First-principles data

At the HSE06 ΔSCF level, a Si atom (bonded to 1 B at 2.04 Å and 3 Si at 2.35 to 2.37 Å; bonded to the added B; 1.8 Å into the Si from the interface) at a Si dangling bond (backed by two Si and one O) with B in place of the Si (charge 0; 1.1 Å into the Si from the interface) in a stack of HfO2/Si(001) stack (remark: atoms' shifts narrowly missed their lab check; one small model of the interface; the frozen core made Si's shifts 12% too large in test molecules) shows a ΔBE(Si 2p) vs. the interior mean of defect-free Si of -0.45 eV.

According to rev-vdW-DF2//r2SCAN+rVV10, the reaction O-Cu(acac)* + HCOOH → O-Cu(O2CH)* + Hacac (co-reactant's ligand exchange; following O-H* + Cu(acac)2 → O-Cu(acac)* + Hacac; the grafted Cu is bonded to one O of the surface) on α-cristobalite SiO2(101) terminated by 4.9 non-geminal single silanol groups per nm² (1.63 nm² cell) (remark: r2SCAN+rVV10 missed its lab check on barriers; a higher saddle may lie on the way) has a barrier height referenced to the adsorbed state of 1.11 eV, a relative energy of the transition state (zero = separated reactants) of 0.22 eV, a reverse barrier height with respect to the products in their adsorbed state of 0.16 eV and an overall energy barrier including desorption (largest rise from any state to a later one) of 1.82 eV.